DFT results

At the GGA-PBE level, BaCa2PAs (No. 99) (-1.6% (100) biaxial strain) shows an energy relative to the unstrained structure of 3.646 meV per atom and an average of the two in-plane principal stresses (tension taken as positive) of -0.978 GPa.

According to EAM (force field), TaMo (Cmmm) (+1.6% biaxial strain in the (001) plane) has an energy relative to the unstrained structure of 9.349 meV per atom and an average of the two in-plane principal stresses (tension taken as positive) of 5.456 GPa.

At the GGA-PBE level, PZT 50/50 (No. 25) (-0.75% (001) biaxial strain) shows an energy relative to the unstrained structure of 0.491 meV per atom and an average of the two in-plane principal stresses (tension taken as positive) of -0.683 GPa.

According to PET-OMat-S (machine-learned potential), MgZn7S6Se2 (P3m1) (+3% biaxial strain in the (0001) plane, other dimensions held) has an energy relative to the unstrained structure of 16.94 meV per atom and an average of the two in-plane principal stresses (tension taken as positive) of 3.962 GPa.